H at an interstitial site in amorphous In-Zn oxide (In:Zn = 1:3 at. ratio), S7 (153-atom structural model) by HSE06 (relaxed in HSE06) (remark: a learned potential made the glass; the activation energy is too high, to judge by measurements; the highest saddle's energy is only estimated) → long-range migration barrier from the lowest-energy site, charge state +1 1.39 eV
a-Si3N4 with 4.3 NH2/nm² and 4.3 NH/nm², reaction N-H* + HfCl4 → N-HfCl3* + HCl, lateral cell area: 1.16 nm² by HSE06-D3(BJ)//r2SCAN+rVV10 (remark: r2SCAN+rVV10 missed its lab check on barriers; its edge-sharing tetrahedra may be unusually reactive; one patch of a glass that a learned potential made; the slab has a lower form) → E_a from the adsorbed state 0.85 eV, E_TS relative to the separated reactants -1.50 eV